DFT results

Q: What does DD-r2SCAN give for Cd on In's site next to Sn on In's site in zinc-blende InP (F-43m) (in its lowest form at each charge)?
A: The relaxation volume in charge state 0 is -0.1 Å3, the lower bound over defect orientations of the formation energy change per unit tensile biaxial strain in the (001) plane, defect charge 0 is -2 meV/%, the max. slope of formation energy vs. (001) biaxial tensile strain across orientational variants of the defect, charge 0 is 2 meV/%, the lowest slope of formation energy vs. tensile strain among defect orientations, uniaxial stress along [110], charge 0 is -1 meV/% and the rate of change of the formation energy with uniaxial-stress tensile strain along [110], q = 0, highest value over orientations is 1 meV/%.

Q: What does DFT-HSE06 give for Sc on Mg's site next to Sc on Mg's site in MgO (Fm-3m) (in its lowest form at each charge) (remark: the pair may not be bound; not checked against measurements)?
A: The lowest principal value of the defect elastic dipole, q = +2, Fermi energy at the valence-band maximum (expansion positive) is 10.7 eV, the intermediate principal component of the defect elastic dipole in charge state +2, Fermi energy at the valence-band maximum, positive for a defect that expands the host is 10.8 eV and the largest principal value of the elastic dipole tensor in charge state +2 with the Fermi level at the VBM (positive for lattice expansion) is 11.3 eV.

Q: What does DFT-r2SCAN give for a Ga atom (bonded to 4 O; 2.25 Å from the defect) at an O vacancy (charge +2; the missing O was bonded to 3 Ga; nearest metals Ga at 2.3 Å, Ga at 2.3 Å, Ga at 2.9 Å, Ga at 3.0 Å and Zn at 3.3 Å) in gallium zinc oxide (amorphous, 5 Ga per 1 Zn) (remark: not checked against measurements; a learned potential made the glass; includes a lasting rearrangement of the glass; without the cell's charged background, about 0.2 eV higher per unit of positive charge; with the core hole its sign may differ)?
A: The Ga 1s binding energy shift in the initial-state approximation, relative to the Ga mean in the pristine film is 0.60 eV and the initial-state contribution to the Ga 1s binding energy shift, referenced to the same atom with no defect present is 0.56 eV.

Task: estimate the r2SCAN-D4/SMD//B3LYP-D4 result for the cleavage of the W–O bond by HF in water for the WO2(OH)-OWO2OH cluster model of WO3 (1 M etchant, 6 more waters treated explicitly, bond from the metal to the incoming group forms first) (remark: this method missed its lab check; the metal has fewer neighbors than in many solids, so may react far more easily than its film; the metal may hold too few waters; ωB97M-V's barriers on metals are below measured ones; forms with a further bridge, which can be much lower, were left out).
Answer: effective activation Gibbs energy at 25 °C (maximum rise above the lowest preceding minimum, reactants included) 54.0 kJ mol⁻¹ and log10 of the pseudo-first-order Eyring rate constant per bond in s⁻¹ at 25 °C and 1 mol/L etchant 3.3

Q: What does BEEF-vdW on rev-vdW-DF2 geometries give for an ordered monolayer of the phosphonic acid C11H23O3P (R-PO(OH)2 → RPO3H* + H*, R = undec-10-enyl, H* on a surface anion) on clean wurtzite ZnO(10-10) (remark: this kind of calculation missed its lab check; at one density or more, a proton has passed between the heads, so the equation gives their average form; at one density or more, protons moved, so the layer isn't quite the equation's product)?
A: The coverage Γ of lowest E per molecule (tested at 2.39, 2.98 and 3.98) is 2.98 molecules/nm².

Q: What does r2SCAN+rVV10 give for the band of the symmetric C-H stretch of CH3 bonded to N (6 modes per cell) at the reacting site after the step Ge-O-H* + Hf(NMe2)4 → Ge-O-Hf(NMe2)3* + HNMe2 (earlier: GeCl4 binds at O-H and loses Cl as HCl, then H2O replaces the grafted group's Cl with OH, releasing HCl (three times)) on hydroxylated α-cristobalite SiO2(101) (single silanols, 4.9 OH/nm²) (supercell cross-section 1.6 nm²) (remark: such values missed their lab check in r2SCAN+rVV10; the product may have lower forms)?
A: The lowest harmonic normal-mode frequency within the band is 2931 cm⁻¹ and the maximum harmonic wavenumber among the band's modes is 2946 cm⁻¹.

Q: What does ωB97M-V/SMD//B3LYP-D4 give for the Ta-N bond-breaking reaction in wet etching of an oxidized tantalum nitride surface (modeled as the cluster TaO(OH)2-NHTaO(OH)2) by aqueous OH⁻ (explicit solvation by 3 extra waters, 1 molar etchant, hydrolytic mechanism) (remark: this method missed its lab check; includes the metal's uptake of water; the metal may hold too few waters; forms with a further bridge, which can be much lower, were left out)?
A: The ΔG of the reactant complex vs. separated reactants (25 °C) is -176.7 kJ mol⁻¹, the ΔG_TS relative to the free reactants for Ta–N bond scission at 25 °C is -134.7 kJ mol⁻¹ and the G(product complex) − G(separated reactants) at 25 °C is -210.2 kJ mol⁻¹.

Task: estimate the HSE06 on r2SCAN+rVV10 geometries result for Pca2₁ HfO2 with 3.12% Y on cation sites and 1.56% H on anion sites (0 GPa, one Hf31YO63H quasirandom supercell, spatially uniform +P to −P switching, cross-plane oxygen motion through Pbcm) (remark: not checked against measurements).
Answer: switching barrier E_b 194.7 meV per formula unit

Task: estimate the DFT-r2SCAN result for a Ga atom (bonded to 4 O; 2.86 Å from the defect) at an O vacancy holding two H (charge 0; as two H on metals; the missing O was bonded to 2 Ga and 1 Zn; nearest metals Ga at 1.7 Å, Ga at 2.9 Å, Ga at 3.1 Å, Zn at 3.6 Å and Ga at 3.7 Å) in amorphous Ga-Zn oxide (Ga:Zn = 1:1) (remark: such values missed their lab check; a learned potential made the glass; includes a lasting rearrangement of the glass).
Answer: quadrupole interaction constant C_Q of the ⁷¹Ga nucleus 19.3 MHz and electric-field-gradient (EFG) asymmetry η 0.24

Task: estimate the PBEsol on HSE06 geometries result for N on O's site next to N on O's site in HfZrO4 (Pc) (polar orthorhombic phase, Hf and Zr in alternate (001) planes, charge +1, spin 1/2, on the O site with 1 Hf and 2 Zr at a mean 2.11 Å and the O site with 1 Hf and 2 Zr at a mean 2.11 Å, about C1 symmetry, nucleus: Zr with 5 O at 2.05 to 2.22 Å and 2 N at 2.06 to 2.20 Å, 2.06 Å from the atom with the most spin) (remark: the isotropic part is numerically unsure by about 3 MHz; the isotropic part lacks core polarization).
Answer: a_iso(⁹¹Zr) 8.32 MHz

Q: What does PW6B95-D3(BJ)//ωB97X-D3(BJ) give for the product complex of the gas-phase abstraction Ru(EtCp)(dmpd) + F → Ru(cyclo[C(CHCH3)CHCHCHCH])(dmpd) + HF (doublet; dmpd: 2,4-dimethylpentadienyl) (remark: not checked against measurements)?
A: The ΔH_298 with respect to the isolated reactants is -228.7 kJ mol⁻¹.

Q: What does LC-ωPBE-D3(BJ)/SMD//B3LYP-D4 give for the aqueous cleavage of the Ge-O bond of Ge(GeH3)3-OGeH3 (a cluster model of germanium's native oxide) by HCl (3 further explicit waters, etchant at 1 mol/L, its parts already together, associative path) (remark: this method missed its lab check; the change with temperature is unreliable; rough, as its top isn't a saddle)?
A: The decadic logarithm of the Eyring–Polanyi rate per bond in s⁻¹ at 80 °C with the pre-formed etchant complex at 1 mol dm⁻³ is 7.5.

Q: What does DFT-HSE06 give for interstitial O atom in the vicinity of the a-HfO2/a-In2O3 interface (2.3 Å from interface 2 in a-In2O3, coordinated by 1 In and 1 O in the +2 charge state and by 3 In in the -2 charge state) (remark: one site in one model)?
A: The integrated spin density in charge state +1 is 1 μ_B, the d_min of the O atom (bond to O, q = +1) is 1.300 Å, the intrinsic atomic orbital charge, O atom, q = +1 is -0.21 e and the max. Hirshfeld spin per atom (O, q = +1) is 0.48 μ_B.

Q: What does PBEsol ΔSCF on r2SCAN geometries give for Ti_W in 2H-S2W (2H polytype, at the measured lattice, charge 0, atom: W with 6 S at 2.39 to 2.40 Å, 3.2 Å from the defect) (remark: such values missed their lab check, which had only other elements)?
A: The ΔE_B(W 4f) relative to the perfect crystal is -0.32 eV.

Task: estimate the optB88-vdW//rev-vdW-DF2 result for Co(tmeda)Cl2 adsorbed on Co/Si-terminated CoSi(100) precovered with 3.8 I per nm² (1.56 nm² cell, tmeda: tetramethylethylenediamine) (remark: the same calculation in rev-vdW-DF2 missed its lab check on clean surfaces; the search may have missed a lower arrangement of the layer).
Answer: adsorption energy E_ads (negative = bound) -2.69 eV

Task: estimate the r2SCAN+rVV10 result for a free-standing α-PbO2-type (Pbcn) GeO2(001) slab with 6 cation layers (2×1 slab with H2O adsorbed on both sides, 2 per 46 Å² on each, indexed to a 4.3 × 5.3 × 4.8 Å cell) (remark: not checked against measurements).
Answer: mean surface M–(μ_2-OH) distance 1.93 Å and mean net Bader charge of OH bridging 2 cations at the surface -0.61 e

Task: estimate the r2SCAN + harmonic transition-state theory result for dangling bond on a silicon atom with two Si and one O nearest neighbors, in the vicinity of the HfO2/Si(001) interface (0.4 Å into the Si from interface 1, the upper (001) face of Si against HfO2, total charge 0, reaction: Si• + H2S → Si-SH + H) (remark: one path at one site in one model; the bonds that change differ from those named; the released atom ends up bonded, not free; only H's modes are counted; no tunnelling; not checked against measurements).
Answer: kinetic isotope effect on the reverse rate constant, k_H/k_D, at 125 °C 1.6 and kinetic isotope effect on the reverse rate constant, k_H/k_D, at 400 °C 1.5

Q: What does r2SCAN ΔSCF give for Nb on Hf's site next to interstitial N in monoclinic HfO2 (P21/c) (charge 0, on the O site with 3 Hf at 2.04 to 2.14 Å, atom: O with 1 N at 1.47 Å, 1 Nb at 2.01 Å and 2 Hf at 2.18 to 2.68 Å, part of the defect) (remark: such values missed their lab check)?
A: The O 1s XPS chemical shift vs. the mean of all oxygen sites in the defect-free crystal is 1.45 eV, the initial-state component of the O 1s XPS chemical shift, referenced to the mean of all oxygen sites in the defect-free crystal is 1.66 eV and the final-state contribution to the O 1s core-level shift relative to the average over O sites in the perfect crystal is -0.21 eV.

Task: estimate the DD-RSH-CAM result for Cr_In in Al3InP4 (P-43m) (alloy with ordered site occupancies).
Answer: nearest-neighbour distance d_NN of Cr (neighbour: P), charge +1 2.40 Å, off-centre displacement of the Cr atom at charge +1 0.02 Å, nearest-neighbour distance d_NN of Cr (neighbour: P), charge 0 2.41 Å, off-centre displacement of the Cr atom at charge 0 0.11 Å, nearest-neighbour distance d_NN of Cr (neighbour: P), charge -1 2.46 Å and off-centre displacement of the Cr atom at charge -1 0.00 Å

Q: What does HISS give for Nb on Cd's site in zinc-blende CdTe (F-43m) (net spin 1 μB at charge +2 and 2 μB at charge +1) (remark: such barriers missed their lab check, and real ones can be far lower)?
A: The ΔE_b for electron capture, q = +2 (classical, from potential energy curves along the configuration coordinate) is 1.83 eV, the non-radiative electron-capture barrier by Marcus theory, starting from charge state +2 is 1.87 eV, the classical barrier to hole trapping by the defect in charge state +1, from configuration-coordinate curves is 0.08 eV and the nonradiative hole capture barrier in the Marcus approximation, charge state +1 before capture is 0.08 eV.

Task: estimate the r2SCAN+rVV10//rev-vdW-DF2 result for the reaction Cu(hfac)(vtms)* → Cu(CF3C(O)CC(CF3)O)(vtms)* + H* on Al-terminated θ-CuAl2(001) precovered with 1.6 hfac per nm² (1.83 nm² cell, hfac: hexafluoroacetylacetonate, vtms: vinyltrimethylsilane, SiC5H12) (remark: the same calculation in rev-vdW-DF2 missed its lab check on clean surfaces' barriers; the surface itself rearranges; the layer rearranges into a higher form than its reference, and a lower one may exist; it binds differently on the clean surface).
Answer: transition-state destabilization relative to the clean surface, both energies referenced to the gas (positive = less stable) 1.33 eV

Q: What does RPBE-D3//r2SCAN+rVV10 give for CO/GaP(110), clean surface (not dissociated, surface concentration 0.80E14 cm-2) (remark: the same calculation in r2SCAN+rVV10 missed its lab check)?
A: The adsorption energy (negative if bound) is -0.35 eV.

Task: estimate the r2SCAN + Landauer transport result for Ti_Al at the Σ7 (321)[-111] STGB in CsCl-type RuAl (solute coverage of 3.0 nm⁻²) (remark: this method missed its lab check on pure metals' clean boundaries; the solute hardly binds there; the solute's site lies off the boundary plane; may not be converged).
Answer: Δγ_GB (specific resistance change from the clean GB) 0.38 fΩ m², resistance-area product 1.50 fΩ m², mean electron reflectivity 67.3 % and specific Landauer conductance (per unit area) 0.4477 ×10¹⁵ S/m²

Q: What does DFT-r2SCAN give for the As_Ga–Be_Ga complex in zinc-blende AsGa (F-43m) (charge 0, Cs symmetry, atom: the defect's Be, with 4 As as neighbours)?
A: The maximum eigenvalue of the atom's 3×3 on-site Hessian block (all other atoms frozen) is 7.23 eV/Å², the second-largest eigenvalue of the single-atom Hessian (all other atoms frozen) is 7.07 eV/Å² and the on-site force constant along the softest direction (all other atoms fixed) is 6.22 eV/Å².